Q: What does LDA on r2SCAN+rVV10 geometries give for a 90° ferroelectric domain wall lying in the (011) plane of Pca2_1 Hf$_{0.75}$Zr$_{0.25}$O$_{2}$ in the head-to-tail configuration (a twin that exchanges b and c, by the operation (-a,c,b), cations ordered with one Zr in each 12-atom cell) (remark: not checked against measurements)?
A: The domain wall formation energy (DWE) is 610.2 mJ/m² and the barrier for the whole wall to move one step, with oxygen staying in its cation tetrahedron is 90.8 mJ/m².

Task: estimate the PBEsol on r2SCAN+rVV10 geometries result for the (11$\bar{2}$0)-oriented 180° wall in Li$_{0.909}$Na$_{0.091}$NbO$_{3}$ (R3c) (the Y wall, one random arrangement of 220 sites) (remark: not checked against measurements).
Answer: domain wall formation energy (DWE) 140 mJ/m² and mean energy barrier for one-step propagation of a planar domain wall 24 mJ/m²

Task: estimate the GGA-PBEsol result for the 180° domain wall parallel to (21$\bar{3}$0) in BN (wurtzite, P6_3mc) (stepped IDB* (a kink each 2½ cells), propagating through movement of those kinks, under +2% c-plane biaxial strain) (remark: not checked against measurements).
Answer: domain wall formation energy (DWE) 843.3 mJ/m², domain-wall sideways-motion barrier per unit area (entire wall advancing one step) 594.7 mJ/m² and ΔP between the adjacent domains 413.5 μC/cm²

Task: estimate the HSE06 on r2SCAN+rVV10 geometries result for the 180° domain wall parallel to (11$\bar{2}$0) in SiC (wurtzite, P6_3mc) ({11-20} inversion domain boundary, biaxially strained by +2% in the plane normal to [0001]) (remark: not checked against measurements).
Answer: domain wall formation energy (DWE) 497.5 mJ/m² and domain-wall sideways-motion barrier per unit area (entire wall advancing one step) 547.8 mJ/m²

Task: estimate the r²SCAN result for the (010) 180° DW in polar Pca21-phase Hf$_{0.5}$Zr$_{0.5}$O$_{2}$ (with the tetragonal pattern reversed and the polar layers in register, which is locally Pbca, cations ordered in planes that alternate along a) (remark: not checked against measurements).
Answer: domain wall formation energy (DWE) -19.1 mJ/m², E$_{b}$ for moving the whole wall by one step via oxygen crossing the cation plane 214.8 mJ/m² and ΔP across the wall, with O crossing the cation plane 137.1 μC/cm²

Q: What does HSE06 on r2SCAN+rVV10 geometries give for the head-to-tail 90° domain wall on (101) in tetragonal PbTiO3 (remark: not checked against measurements)?
A: The domain wall formation energy (DWE) is 85.8 mJ/m².

Task: estimate the r2SCAN+rVV10 result for the 180° domain wall parallel to (31$\bar{4}$0) in BeO (wurtzite, P6_3mc) (stepped IDB* (a kink each 3½ cells), propagating through movement of those kinks, under +4% c-plane biaxial strain) (remark: not checked against measurements).
Answer: domain wall formation energy (DWE) 212.5 mJ/m², domain-wall sideways-motion barrier per unit area (entire wall advancing one step) 119.5 mJ/m², critical electric field for barrier-free rigid-wall translation at 0 K 30 MV/cm and ΔP between the adjacent domains 227.7 μC/cm²

Task: estimate the PBEsol on r2SCAN+rVV10 geometries result for the 180° domain wall on (10-10) in wurtzite Al0.500Zn0.250Ti0.250N (the zigzag inversion boundary IDB*, one random arrangement of 216 sites) (remark: not checked against measurements).
Answer: domain wall formation energy (DWE) 167 mJ/m² and mean energy barrier for one-step propagation of a planar domain wall 273 mJ/m²

Q: What does r2SCAN on r2SCAN+rVV10 geometries give for the 180° domain wall parallel to (10$\bar{1}$0) in Ga$_{0.815}$Sc$_{0.185}$N (wurtzite, P6_3mc) (zigzag IDB*, single disorder realization, 216 sites) (remark: not checked against measurements)?
A: The domain wall formation energy (DWE) is 242 mJ/m² and the mean energy barrier for one-step propagation of a planar domain wall is 430 mJ/m².

Q: What does GGA-PBEsol give for the 180° domain wall on (10-10) in wurtzite GaN (the zigzag inversion boundary IDB*, at +1% biaxial strain across the polar axis) (remark: not checked against measurements)?
A: The domain wall formation energy (DWE) is 300.5 mJ/m², the domain-wall sideways-motion barrier per unit area (entire wall advancing one step) is 491.0 mJ/m² and the ΔP between the adjacent domains is 260.1 μC/cm².

Task: estimate the PBEsol on r2SCAN+rVV10 geometries result for the 180° domain wall parallel to (21$\bar{3}$0) in Al$_{0.667}$Y$_{0.333}$N (wurtzite, P6_3mc) (IDB* wall with one kink per 2.5 unit cells, moving by kink propagation, one random alloy configuration with 216 sites) (remark: not checked against measurements).
Answer: domain wall formation energy (DWE) 200 mJ/m²

Task: estimate the LDA on r2SCAN+rVV10 geometries result for the 180° domain wall parallel to (11$\bar{2}$0) in Al$_{0.917}$La$_{0.083}$N (wurtzite, P6_3mc) (armchair 180° wall, one random site decoration, 240 sites) (remark: not checked against measurements).
Answer: domain wall formation energy (DWE) 237 mJ/m² and mean energy barrier for one-step propagation of a planar domain wall 266 mJ/m²

Task: estimate the LDA on r2SCAN+rVV10 geometries result for the 180° domain wall on (10-10) in wurtzite Al0.500Mg0.250Si0.250N (the zigzag inversion boundary IDB*, one random arrangement of 216 sites) (remark: not checked against measurements).
Answer: domain wall formation energy (DWE) 233 mJ/m² and mean energy barrier for one-step propagation of a planar domain wall 479 mJ/m²

Q: What does LDA on r2SCAN+rVV10 geometries give for the 180° domain wall parallel to (11$\bar{2}$0) in Zn$_{0.500}$Mg$_{0.500}$O (wurtzite, P6_3mc) (armchair 180° wall, one random site decoration, 240 sites) (remark: not checked against measurements)?
A: The domain wall formation energy (DWE) is 196 mJ/m² and the mean energy barrier for one-step propagation of a planar domain wall is 126 mJ/m².

Task: estimate the LDA on r2SCAN+rVV10 geometries result for a 90° ferroelectric domain wall lying in the (011) plane of Pca2_1 ZrO$_{2}$ in the head-to-tail configuration (a twin that exchanges b and c, by the operation (a,c,b)) (remark: not checked against measurements).
Answer: domain wall formation energy (DWE) 282.8 mJ/m² and barrier for the whole wall to move one step, with oxygen staying in its cation tetrahedron 9.5 mJ/m²

Q: What does HSE06 on r2SCAN+rVV10 geometries give for the 180° domain wall parallel to (11$\bar{2}$0) in Al$_{0.833}$Ga$_{0.167}$N (wurtzite, P6_3mc) (armchair 180° wall, one random site decoration, 240 sites) (remark: not checked against measurements)?
A: The domain wall formation energy (DWE) is 303 mJ/m² and the mean energy barrier for one-step propagation of a planar domain wall is 318 mJ/m².

Task: estimate the r2SCAN on r2SCAN+rVV10 geometries result for the 180° domain wall on (21-30) in wurtzite Al0.750Ga0.250N (an IDB* with a kink every 2½ cells, whose step moves those kinks, one random arrangement of 216 sites) (remark: not checked against measurements).
Answer: domain wall formation energy (DWE) 305 mJ/m²

Task: estimate the LDA on r2SCAN+rVV10 geometries result for the 180° domain wall on (100) in polar orthorhombic (Pca21) HfO2 (with the tetragonal pattern kept and the polar layers shifted by half a cell, strained across the polar axis by -3% along a and 0% along b) (remark: not checked against measurements; the cell's two walls differ).
Answer: domain wall formation energy (DWE) 497.8 mJ/m² and barrier for the whole wall to move one step, with oxygen staying in its cation tetrahedron 31.8 mJ/m²

Task: estimate the r2SCAN+rVV10 result for the 180° domain wall parallel to (10$\bar{1}$0) in Al$_{0.750}$In$_{0.250}$N (wurtzite, P6_3mc) (zigzag IDB*, single disorder realization, 216 sites) (remark: not checked against measurements).
Answer: domain wall formation energy (DWE) 241 mJ/m² and mean energy barrier for one-step propagation of a planar domain wall 556 mJ/m²

Q: What does HSE06 on r2SCAN+rVV10 geometries give for the 180° domain wall parallel to (10$\bar{1}$0) in Al$_{0.917}$Y$_{0.083}$N (wurtzite, P6_3mc) (zigzag IDB*, single disorder realization, 216 sites) (remark: not checked against measurements)?
A: The domain wall formation energy (DWE) is 175 mJ/m² and the mean energy barrier for one-step propagation of a planar domain wall is 524 mJ/m².

Q: What does LDA on r2SCAN+rVV10 geometries give for the 180° domain wall on (10-10) in wurtzite Al0.833Gd0.167N (the zigzag inversion boundary IDB*, one random arrangement of 216 sites) (remark: not checked against measurements)?
A: The domain wall formation energy (DWE) is 193 mJ/m² and the mean energy barrier for one-step propagation of a planar domain wall is 483 mJ/m².

Q: What does r2SCAN on r2SCAN+rVV10 geometries give for the 180° domain wall on (11-20) in wurtzite Al0.500Mg0.250Ti0.250N (the armchair inversion boundary, one random arrangement of 240 sites) (remark: not checked against measurements)?
A: The domain wall formation energy (DWE) is 206 mJ/m² and the mean energy barrier for one-step propagation of a planar domain wall is 155 mJ/m².

Q: What does r2SCAN on r2SCAN+rVV10 geometries give for the (010) 180° DW in polar Pca21-phase Hf$_{0.821}$Ti$_{0.179}$O$_{2}$ (Pbca-type wall with reversal of the tetragonal pattern, polar layer facing polar layer, one random supercell of 168 sites) (remark: not checked against measurements)?
A: The domain wall formation energy (DWE) is 3 mJ/m² and the mean barrier for the wall to move one step, held flat (with oxygen crossing the cation plane) is 239 mJ/m².

Task: estimate the LDA on r2SCAN+rVV10 geometries result for the 180° domain wall parallel to (10$\bar{1}$0) in CdSe (wurtzite, P6_3mc) (m-plane IDB*, -3% basal-plane biaxial strain) (remark: not checked against measurements; the cell's two walls may interact).
Answer: domain wall formation energy (DWE) 138.3 mJ/m² and domain-wall sideways-motion barrier per unit area (entire wall advancing one step) 261.4 mJ/m²

Q: What does HSE06 on r2SCAN+rVV10 geometries give for the 180° domain wall parallel to (21$\bar{3}$0) in ZnSe (wurtzite, P6_3mc) (stepped IDB* (a kink each 2½ cells), propagating through movement of those kinks, under +3% c-plane biaxial strain) (remark: not checked against measurements)?
A: The domain wall formation energy (DWE) is 106.7 mJ/m² and the domain-wall sideways-motion barrier per unit area (entire wall advancing one step) is 68.2 mJ/m².

Q: What does LDA on r2SCAN+rVV10 geometries give for the 180° domain wall parallel to (21$\bar{3}$0) in Al$_{0.583}$Sc$_{0.417}$N (wurtzite, P6_3mc) (IDB* wall with one kink per 2.5 unit cells, moving by kink propagation, one random alloy configuration with 216 sites) (remark: not checked against measurements)?
A: The domain wall formation energy (DWE) is 187 mJ/m².

Task: estimate the r2SCAN+rVV10 result for the 180° DW on (110) in tetragonal BaTiO$_{3}$ (at -1.5% biaxial strain perpendicular to the polar axis) (remark: not checked against measurements).
Answer: domain wall formation energy (DWE) 20.8 mJ/m², domain-wall sideways-motion barrier per unit area (entire wall advancing one step) 51.6 mJ/m², ΔP between the adjacent domains 86.1 μC/cm², wall-normal expansion 0 pm and largest Bloch-like polar displacement in the wall 0.000 Å

Task: estimate the r2SCAN+rVV10 result for the 180° domain wall parallel to (21$\bar{3}$0) in AlP (wurtzite, P6_3mc) (stepped IDB* (a kink each 2½ cells), propagating through movement of those kinks) (remark: not checked against measurements).
Answer: domain wall formation energy (DWE) 244.6 mJ/m², domain-wall sideways-motion barrier per unit area (entire wall advancing one step) 164.7 mJ/m², critical electric field for barrier-free rigid-wall translation at 0 K 32 MV/cm and ΔP between the adjacent domains 184.6 μC/cm²

Task: estimate the r2SCAN+rVV10 result for the 180° domain wall parallel to (21$\bar{3}$0) in Al$_{0.833}$Y$_{0.167}$N (wurtzite, P6_3mc) (IDB* wall with one kink per 2.5 unit cells, moving by kink propagation, one random alloy configuration with 216 sites) (remark: not checked against measurements; a lower form on the path isn't counted).
Answer: domain wall formation energy (DWE) 239 mJ/m²

Q: What does GGA-PBEsol give for the (10$\bar{1}$0)-oriented 180° wall in LiTaO$_{3}$ (R3c) (X DW, -1% biaxial strain ⊥ P$_{s}$) (remark: not checked against measurements)?
A: The domain wall formation energy (DWE) is 84.1 mJ/m², the domain-wall sideways-motion barrier per unit area (entire wall advancing one step) is 15.4 mJ/m² and the ΔP between the adjacent domains is 122.2 μC/cm².

Task: estimate the PBEsol on r2SCAN+rVV10 geometries result for the (010) 180° DW in polar Pca21-phase Hf$_{0.917}$La$_{0.042}$Ta$_{0.042}$O$_{2}$ (tetragonal mode unchanged in sign across the wall, no offset between polar layers, one random occupation of a 216-site cell) (remark: not checked against measurements; a layer may have turned towards the monoclinic phase).
Answer: domain wall formation energy (DWE) 338 mJ/m²

Q: What does r2SCAN+rVV10 give for the 180° domain wall parallel to (11$\bar{2}$0) in Al$_{0.667}$Gd$_{0.333}$N (wurtzite, P6_3mc) (armchair 180° wall, one random site decoration, 240 sites) (remark: not checked against measurements)?
A: The domain wall formation energy (DWE) is 219 mJ/m² and the mean energy barrier for one-step propagation of a planar domain wall is 185 mJ/m².